(101) face of α-cristobalite (SiO$_2$) bearing 4.9 single silanols (≡Si–OH) per square nanometre, reaction O-Sn(NMe2)(OH)2* + H2O → O-Sn(OH)3* + HNMe2 (co-reactant's ligand exchange; following O-H* + Sn(NMe2)4 → O-Sn(NMe2)3* + HNMe2 and then O-Sn(NMe2)3* + H2O → O-Sn(NMe2)2(OH)* + HNMe2 and then O-Sn(NMe2)2(OH)* + H2O → O-Sn(NMe2)(OH)2* + HNMe2; the grafted Sn is bonded to one O of the surface), 1.63 nm² surface cell by r2SCAN+rVV10 -> d(Sn–O) of the new bond in the product 1.94 Å
monoclinic HfO$_2$($\bar{1}$11) bearing 2.3 terminal OH and 2.3 bridging OH per nm² (hydroxylated), reaction O-H* + SnI4 → O-SnI3* + HI (first ligand exchange), 1.31 nm² surface cell by r2SCAN+rVV10 -> d(Sn–O) of the new bond in the product 2.35 Å